First-principles data

1. Cs3Ca2CdF9 (space group P-3m1): r²SCAN calculated direct gap E_g^dir 6.61 eV
2. Hf5Zn4In (space group P4/mmm): r²SCAN bulk modulus B_0 120 GPa
3. Mo2Rh9Ir (space group P-1): r²SCAN average QTAIM charge of Mo 0.93 e, average QTAIM charge of Rh -0.17 e, average QTAIM charge of Ir -0.36 e
4. MgTi2O4 (space group I41/a): r²SCAN+U shifted to the HSE06 gap calculated energy difference ΔE (absorption onset minus band gap) 0.71 eV, direct optical absorption onset E_onset at 10 μm⁻¹ 2.65 eV, linear absorption coefficient (direct transitions, 589 nm) 0.74 per μm, ideal solar cell efficiency η (thickness L = 0.5 μm, direct absorption) 14.6 %